crystal & symmetry & system & theory & remark & result \\
\hline
initially bare Al(100), after adsorbing 0.8 I per nm² & - & reaction I(g) → I(surface), 1.27 nm² cell & rev-vdW-DF2//r2SCAN+rVV10 & r2SCAN+rVV10 missed its lab check & mean reaction energy (from zero up to this coverage) -2.46 eV \\
Al(CH3CH(CH2)CH3)(iPr-amd) adsorbed on Al/Cu-terminated θ-CuAl2(101) & - & iPr-amd: N,N'-diisopropylacetamidinate & rev-vdW-DF2 & - & shortest bond from adsorbate Al to surface Cu 2.39 Å; shortest bond from adsorbate Al to surface Al 2.95 Å; shortest bond from adsorbate N to surface Al 2.09 Å; longest Al-C bond length within the adsorbate 2.46 Å; longest C-C bond length within the adsorbate 1.54 Å; longest Al-N bond length within the adsorbate 2.08 Å \\
a-InGaZnO$_4$ terminated by OH at an areal density of 6.9 nm⁻² & - & band of the bend of OH bonded to Ga and In (mixed with the bend of OH bonded to two Zn; the 3rd highest in wavenumber of 3 such; 2 modes per cell) at the reacting site before the step O-H* + O-SiH2(NEt2)* → (O)2SiH2* + HNEt2 (earlier: SiH2(NEt2)2 binds at O-H and loses NEt2 as HNEt2), 1.2 nm² cell & r2SCAN+rVV10 & such values missed their lab check in r2SCAN+rVV10; one small patch, and a learned potential made the glass & harmonic wavenumber of the band's lowest mode 742 cm-1; harmonic wavenumber of the band's highest mode 771 cm-1; harmonic wavenumber (as seen by a field normal to the surface) 753 cm-1; harmonic wavenumber (as seen by a field parallel to the surface) 760 cm-1 \\
MgO & Fm-3m & Pd on Mg's site, charge 0, spin 1, about Oh symmetry, nucleus: Pd with 6 O at 2.20 Å, part of the defect and with the most spin & r2SCAN on HSE06 geometries & - & net spin on the atom (in its Voronoi cell) 1.315 electrons \\
pristine (111) facet of Ir & - & ordered monolayer of the thiol C11H24OS (R-SH → RS* + ½ H2, R = 11-hydroxyundecyl), 5.24 molecules per nm², 1 per cell & r2SCAN+rVV10 on rev-vdW-DF2 geometries & not checked against measurements; a thicker slab probably binds a little more strongly & reaction energy per molecule (from the uncoated surface and the gas, negative if favourable) -2.62 eV \\
reaction Ni(CH2CHCH2)(Cp)* → Ni(CH2CHCH)(Cp)* + H* on Al/Ni-terminated NiAl(110) precovered with 3.0 (Cp) per nm² & - & 1.64 nm² cell & rev-vdW-DF2 & the barrier may be too high, as the path starts above the reactants' lowest state & C-H distance in the transition state (breaking bond) 1.65 Å; magnitude of the transition state's imaginary frequency (rigid slab) 761 cm-1; net Bader charge on the adsorbate in the transition state -0.26 e; zero-point correction to the forward barrier -0.20 eV \\
Ta$_2$N & P-3m1, no. 164 & isolated [0001] nanowire with a diameter of 0.46 nm, made, 6 atoms per repeat, as Ta4N2 & r2SCAN meta-GGA & magnetic here, unlike the bulk, perhaps spuriously & mean change in bond length on relaxing from the ideal cut -7.1 %; largest distance between nuclei across the wire 3.1 Å \\
amorphous In-Ga-Zn oxide (In:Ga:Zn = 2:1:3) & - & O atom (bonded to 2 In and 1 Ga; 2.68 Å from the defect) at an O vacancy (charge +2; the missing O was bonded to 2 In and 2 Zn; nearest metals In at 2.3 Å, In at 2.6 Å, Zn at 2.7 Å, Zn at 3.0 Å and Zn at 3.1 Å) & HSE06 on r2SCAN geometries & such values missed their lab check; a learned potential made the glass & quadrupole coupling C_Q of ¹⁷O 3.51 MHz \\
TiSi & Pnma, no. 62 & point defect Sn$_{Si}$ & PBEsol on r2SCAN geometries & not checked against measurements & solution energy (against bulk Sn and bulk Si) 2.00 eV \\
CH$_3$C(C)CH$_2$ adsorbed on RuAl(110) exposing both Al and Ru atoms & - & - & rev-vdW-DF2 & this method missed its lab check & formation energy (against CH4(g) and H2(g)) 3.04 eV \\
zinc-blende GaAs & F-43m & interstitial As, net spin 0 μB at charge +1 and 1 μB at charge 0, in a metastable form at charge +1 & HSE06 hybrid DFT & - & transition level above valence band (+1/0) 0.36 eV; transition level below conduction band (+1/0) 0.99 eV \\
cleavage of the Al–N bond by HCl in water for the Al(OH)F(H$_2$O)-NHAl(OH)$_2$(H$_2$O) cluster model of AlN & - & 3 further explicit waters, etchant at 1 mol/L, its parts already together, a path on which the metal first binds the new group & ωB97M-V/SMD//B3LYP-D4 & this method missed its lab check; includes the metal's uptake of water; the metal may hold too few waters; forms with a further bridge, which can be much lower, were left out & Gibbs energy of the reactant complex relative to the separated reactants (25 °C) -64.4 kJ/mol; Gibbs energy of the first transition state relative to the separated reactants (Al-Cl forms, 25 °C) -12.3 kJ/mol; Gibbs energy of the intermediate relative to the separated reactants (with the bond whole and a new group other than water on the metal, 25 °C) -41.7 kJ/mol; Gibbs energy of the second transition state relative to the separated reactants (Al-N breaks and H transfer, 25 °C) 23.2 kJ/mol; Gibbs energy of the product complex relative to the separated reactants (25 °C) -82.1 kJ/mol \\
wurtzite AlN & P6$_3$mc, no. 186 & Li$_{Al}$–Li$_{Al}$, charge -1, spin 1/2, about C1 symmetry, nucleus: N with 1 N at 1.40 Å, 1 Li at 1.95 Å and 2 Al at 1.95 Å, with the most spin & DD-PBE0 on HSE06 geometries & the ground state is unsure & isotropic ¹⁴N hyperfine coupling a 18.9 MHz; axial ¹⁴N hyperfine coupling b (A∥ = a + 2b) 23.4 MHz; quadrupole coupling eQVzz/h of ¹⁴N -4.37 MHz; net spin on the atom (in its Voronoi cell) 0.438 electrons \\
amorphous InGaZnO_x (In/Ga/Zn molar ratio 1/1/4) & - & Zn atom (bonded to 4 O at 1.91 to 2.07 Å), defect-free, quenched sample 6 & LAK on r2SCAN geometries & such values missed their lab check; a learned potential made the glass & quadrupole coupling C_Q of ⁶⁷Zn 21.7 MHz \\
gas-phase dissociative ionization e⁻ + Sc(NH2)(OiPr)2 → Sc(OiPr)2 + NH2⁺ + 2 e⁻ & - & - & PBE0-D3(BJ)//ωB97X-D3(BJ) & not checked against measurements & thermochemical threshold energy at 0 K 15.18 eV \\
w-Al$_{0.67}$Sc$_{0.33}$N(0001) capacitor (Ir(111) electrodes, shorted, V = 0) & - & 8 cation planes thick, ordered alloy with zigzag chains of the rarer cation, fcc Ir strained to fit the film, abrupt single-domain model, polarized from bottom to top, with one N vacancy in the outermost layer at the top interface, one per 55 Å², neutral cell & LDA on r2SCAN+rVV10 geometries & not checked against measurements & vacancy formation energy (relative to N2 at 0 K, uncorrected) 2.34 eV \\